Simulation summary

Crystal  Symmetry  Theory  Near-Fermi-level density of states (DOS, window half-width ≈ 0.2 eV) [states/eV per atom]  Largest single-site spin moment (m_max) [Bohr magnetons]  Maximum absolute site-resolved orbital moment m_orb [Bohr magnetons]
Ba2VO4  I4/mmm  PBEsol+SOC  0.388  0.706  0.028